Sc2PtCu2 [I4/mmm], under uniaxial strain of -2.4% in the [110] direction | r2SCAN | volume: 15.8 Å³ per atom
H4NiO2I2 [Pmna], at 2.5 GPa | rev-vdW-DF2 | volume: 14.1 Å³ per atom
SnMoS2Se2 [Pm], at 2 GPa | r2SCAN+rVV10 | volume: 21.6 Å³ per atom
Ca2V3O8 [C2/m], biaxial ε∥ = -0.75%, (001) plane | r2SCAN | volume: 11.7 Å³ per atom